DFT results

[r2SCAN+rVV10//rev-vdW-DF2] decomposition of surface-bound CH2ICH to surface-bound CH2CH and iodine adatom on W(110) (remark: not checked against measurements): reaction energy E_rxn, non-interacting separate adsorbates = -2.80 eV
[PBEsol on HSE06 geometries] α-gallium mononitride, interstitial W (W_i), charge +2, spin 1, about Cs symmetry, nucleus: W with 4 N at 1.96 to 2.54 Å and 1 Ga at 2.38 Å, part of the defect and with the most spin (remark: transition-metal guests' couplings missed their lab check; much of the isotropic part may be the PAW potential's error; the PAW potential made test molecules' isotropic parts too large; the orbital term is left out, and may be large; the isotropic part lacks core polarization): tungsten-183 isotropic HFCC = 170 MHz
[r2SCAN molecular dynamics] bare TiN(100), one impact of a neutral 5 eV O atom, incident along the normal, aimed at a point 0.1 Å from the highest Ti atom, on a line that passes 0.10 Å from Ti 0.2 Å below the top and 0.10 Å from N 2.2 Å below the top, slab at 0 K (remark: not checked against measurements; one trajectory, not a mean): final polar angle of the scattered O atom relative to the surface normal = 9 deg, angle through which the reflected O projectile is deflected from its original direction = 171 deg
[rev-vdW-DF2] bare Ag(111), ordered monolayer of the alcohol C12H26O (R-OH → RO* + ½ H2, R = dodecyl), 3.97 molecules per nm², 2 per cell (remark: this kind of calculation missed its lab check; such changes were mostly too negative): change in work function after coating (Δφ) = -0.87 eV
[LAK on r2SCAN geometries] amorphous oxide with a metal composition of In:Ga:Zn = 2:1:2, O atom (bonded to 1 In, 1 Ga and 2 Zn; 3.20 Å from the defect) at an O vacancy (charge 0; the missing O was bonded to 2 Ga and 1 Zn; nearest metals Ga at 1.3 Å, Zn at 1.9 Å, Ga at 2.7 Å, Zn at 2.8 Å and In at 3.4 Å) (remark: such values missed their lab check; a learned potential made the glass; includes a lasting rearrangement of the glass; the sign means little, as η is near 1): nuclear quadrupole coupling constant C_Q of ¹⁷O = -2.25 MHz
[HSE06 on r2SCAN geometries] amorphous oxide of Ga and Zn in the atomic ratio 5:1, nearest metal to an H on metal at an O vacancy holding two H (charge 0) (remark: such values missed their lab check; a learned potential made the glass; some sites include a lasting rearrangement of the glass): average magnitude of ⁷¹Ga C_Q in GaO_4H_1 environments (6 sites) = 19.7 MHz
[PBEsol ΔSCF on r2SCAN+rVV10 geometries] bare Ta(110), surface Ta atom (bonded to H and 10 Ta, and to P of the adsorbate; 0.1 Å above the adsorbate-free surface's top heavy atom; Ta-Ta 2.86 to 3.31 Å, Ta-adsorbate P 2.61 Å) beside reacted PH3 (split into P (on Ta) and 3 × H (on Ta)), coverage 0.81 per nm² (remark: its lab check passed, but had no case like this; other products may be lower): binding energy of the Ta 4f7/2 photoemission line (zero at the Fermi level, calibrated using one measured line) = 22.14 eV, Ta 4f7/2 chemical shift referenced to the substrate's own Ta 4f7/2 line = 0.57 eV
[r2SCAN+rVV10] 4H-SiC(000-1) surface with every top C atom bearing one H, once 4.1 HCl/nm² have been adsorbed, removal of one surface atom as SiCl3(g), 0.98 nm² cell (remark: not checked against measurements; a rebuilt layer, which a real surface needn't reach; an upper bound; on the hexagonally stacked one of this polytype's two terraces): removal energy at the easiest site found, with any ligands taken from the surface = 3.52 eV
[r²SCAN] Sr/Mo co-substituted Pca2₁ ZrO2 (Sr on 6.25% of cation sites, Mo on 6.25% of cation sites), stress-free, one quasi-random Zr28Sr2Mo2O64 cell, uniform polarization reversal through the tetragonal structure (remark: the same calculation in r2SCAN+rVV10 missed its lab check; probably an upper bound; real films switch at far lower fields): intrinsic coercive field for forward switching, from the steepest slope of the energy path = 7.8 MV/cm, backward intrinsic coercive field (maximum-slope estimate from the switching path) = 9.6 MV/cm
[r²SCAN] amorphous oxide with a metal composition of In:Ga:Zn = 1:4:1, Ga atom (bonded to 4 O at 1.81 to 1.91 Å), defect-free, quenched sample 4 (remark: such values missed their lab check; a learned potential made the glass): quadrupole interaction constant C_Q of the ⁷¹Ga nucleus = -24.4 MHz, electric field gradient asymmetry parameter = 0.13
[PBEsol on HSE06 geometries] w-aluminium nitride, complex formed by Si replacing Al and Zr replacing Al (Si_Al–Zr_Al), charge 0, spin 1, about C1 symmetry, nucleus: Al with 4 N at 1.84 to 1.91 Å, 3.19 Å from the atom with the most spin (remark: the isotropic part lacks core polarization): ²⁷Al isotropic hyperfine coupling constant = 5.19 MHz, b(²⁷Al) = (A∥ − A_iso)/2 = 0.40 MHz
[r²SCAN] In segregated to the coincidence interface between Cu(111) and N-terminated wurtzite AlN(000-1), one solute atom per 0.72 nm², matched at 13:9 surface cells, rotated by 13.9°, AlN strained by -2.2% and -2.2% (remark: not checked against measurements; an idealized interface, with no sites tried inside the AlN; the cell's two interfaces act on each other across the thin layer; the fracture surfaces are metastable; the conductor would break within itself first): solute free-surface segregation energy, Cu fracture surface vs bulk Cu substitutional site (negative if favourable) = -1.44 eV
[HSE06 ΔSCF on r2SCAN geometries] cubic calcium difluoride, complex formed by Y replacing Ca and a Ca-site vacancy (Y_Ca–V_Ca), charge -1, atom: F with 1 Y at 2.18 Å and 2 Ca at 2.32 Å, 2.2 Å from the defect (remark: such values missed their lab check, which had only other elements): F 1s core-electron binding energy shift (ΔCEBE) relative to the pristine lattice = -0.42 eV
[transition-state theory on rev-vdW-DF2//r2SCAN+rVV10] surface site with coordination number 5 on α-AlF3(01-12), ligand transfer F* + B(CH3)3 → CH3* + BF(CH3)2, which hands CH3 to a top Al atom (originally bonded to 5 F), 1.92 nm² cell (remark: r2SCAN+rVV10 missed its lab check on barriers; the products lie above the transition state): log10 of the rate constant (s⁻¹) from the adsorbed state at 150 °C = 4.9, log10 of the rate constant (s⁻¹) from the adsorbed state at 250 °C = 6.3, log10 of the rate constant (s⁻¹) from the adsorbed state at 350 °C = 7.3
[RPBE ΔSCF on r2SCAN+rVV10 geometries] bare NiAl (110) substrate, C atom (bonded to 2 H, N and C) of intact adsorbed EtNH2, coverage 1.08 per nm² (remark: its lab check passed, but had no case like this; the hole is probably overscreened in this small cell): binding energy of the C 1s photoemission line (zero at the Fermi level, calibrated using one measured line) = 286.29 eV
[r2SCAN + one-dimensional multiphonon theory with HSE06 coupling] alpha-aluminum(III) oxide, complex formed by C replacing Al and an O-site vacancy (C_Al–V_O), net spin 0 μB at charge +1 and 1 μB at charge 0, in a metastable form at charge 0 (remark: one charge is never the lowest (negative U); other routes probably dominate; such values missed their lab check badly, and real capture can be far faster): hole capture cross-section σp at 300 K via direct multiphonon emission, defect charge q = 0 before capture = 1.7e-23 cm²